DFT results

Formula; System; Method; Remark; Thermodynamic threshold (T = 0 K) [eV]
gas-phase dissociative electron attachment e⁻ + AsH2(SiMe3) → AsH(SiMe3) + H⁻; -; r²SCAN-D4//ωB97X-D3(BJ); not checked against measurements; 2.37
dissociative electron capture by gaseous SnBr2 to give SnBr + Br⁻; -; CCSD(T)//ωB97X-D3(BJ); not checked against measurements; 0.03
the gas-phase dissociative electron attachment e⁻ + HfCl(NMe2)2 → HfCl(NMe2) + NMe2⁻; -; PBE0-D3(BJ)//ωB97X-D3(BJ); "not checked against measurements; the spin-orbit correction may lower a closed shell slightly too much"; 3.56
gas-phase dissociative electron attachment e⁻ + GeMe3(NH2) → GeMe3 + NH2⁻; -; r²SCAN-D4//ωB97X-D3(BJ); not checked against measurements; 3.02
fragmentation of gaseous Ga(SiH3)2 into Ga(SiH3) and SiH3⁻ upon electron capture; -; B2GP-PLYP-D3(BJ)//ωB97X-D3(BJ); not checked against measurements; 0.24
the gas-phase ion-pair formation e⁻ + BH2(tBu) → BH2⁻ + tBu⁺ + e⁻; -; CCSD(T)//ωB97X-D3(BJ); "not checked against measurements; a ground state's spin is unsure"; 10.64
gas-phase dissociative ionization e⁻ + 2-C5F8 → CF3CCCF2 + CF3⁺ + 2 e⁻; parent molecule: octafluoro-2-pentyne; r²SCAN-D4//ωB97X-D3(BJ); -; 12.24
gas-phase CO⁺ formation via e⁻ + IrH(CO)4 → IrH(CO)3 + CO⁺ + 2e⁻; -; B2GP-PLYP-D3(BJ)//ωB97X-D3(BJ); not checked against measurements; 15.28
gas-phase dissociative electron attachment e⁻ + Mo(NtBu)2F2 → Mo(NtBu)2F + F⁻; -; ωB97M-V//ωB97X-D3(BJ); not checked against measurements; 2.03
O⁻ formation from gaseous TiOF by electron-induced ion-pair dissociation, leaving TiF⁺; -; ωB97M-V//ωB97X-D3(BJ); "not checked against measurements; unsure, as CCSD(T) disagrees"; 12.06
the gas-phase dissociative electron attachment e⁻ + TiF2(OH)2 → TiF(OH)2⁻ + F; -; CCSD(T)//ωB97X-D3(BJ); "not checked against measurements; spin-contaminated"; 5.38
I⁻ formation from gaseous SiHF2I by electron-induced ion-pair dissociation, leaving SiHF2⁺; -; CCSD(T)//ωB97X-D3(BJ); not checked against measurements; 8.73
gas-phase dissociative electron attachment e⁻ + ZnEt(OEt) → ZnEt + OEt⁻; -; CCSD(T)//ωB97X-D3(BJ); not checked against measurements; 2.21
the gas-phase dissociative ionization e⁻ + MoCl5(SMe) → MoCl4(SMe) + Cl⁺ + 2 e⁻; -; B2GP-PLYP-D3(BJ)//ωB97X-D3(BJ); not checked against measurements; 13.93
Cl⁻ + InCl2·THF channel in gas-phase DEA to the adduct InCl3·THF; thf: tetrahydrofuran; r²SCAN-D4//ωB97X-D3(BJ); not checked against measurements; 0.36
dissociative (e,2e) reaction of gas-phase MnI(CO) leading to neutral Mn(CO) and the I⁺ ion; -; CCSD(T)//ωB97X-D3(BJ); "not checked against measurements; includes a large, rough spin-orbit shift; spin-contaminated; a ligand is only loosely held, with no true bond"; 12.80
gas-phase electron-impact dissociative ionization e + CFBr3 → CBr3⁺ + F + 2e; -; B2GP-PLYP-D3(BJ)//ωB97X-D3(BJ); this method's mean absolute error is over its lab check's limit; 12.06
gas-phase DEA reaction GeOCl + e⁻ → GeO⁻ + Cl; -; PBE0-D3(BJ)//ωB97X-D3(BJ); not checked against measurements; 1.26
gas-phase electron-impact dissociative ionization e + Bi(SiH3)3 → Bi(SiH3)2⁺ + SiH3 + 2e; -; ωB97M-V//ωB97X-D3(BJ); not checked against measurements; 9.77
the gas-phase dissociative ionization e⁻ + SnMeF2 → SnF2⁺ + CH3 + 2 e⁻; -; B2GP-PLYP-D3(BJ)//ωB97X-D3(BJ); not checked against measurements; 11.80
gas-phase dissociative ionization e⁻ + SeH(NEtMe) → Se(NEtMe)⁺ + H + 2 e⁻; -; r²SCAN-D4//ωB97X-D3(BJ); not checked against measurements; 10.22
gas-phase dissociative attachment (e + Ru(PF3)4 → PF3 + Ru(PF3)3⁻); -; ωB97M-V//ωB97X-D3(BJ); not checked against measurements; -0.74
gas-phase DEA reaction MoO2ClBr + e⁻ → MoO2Cl⁻ + Br; -; ωB97M-V//ωB97X-D3(BJ); "not checked against measurements; a ground state's spin is unsure"; 0.83
the gas-phase dissociative electron attachment e⁻ + CCl2I → CCl2⁻ + I; -; ωB97M-V//ωB97X-D3(BJ); not checked against measurements; -0.02